Computed values

PBE gives NiSi2 on Si, type A, 1/3 B in plane 2, doped to 2.5 × 10²⁰ cm⁻³ an electron barrier Φ<sub>e</sub> of 0.671 eV, a work of separation of 2.20 J/m², a depth at which the Fermi level lies in the slab's own bands of 0.097 eV and a log₁₀ ρ<sub>c</sub> (p-type) of -9.19 Ω cm².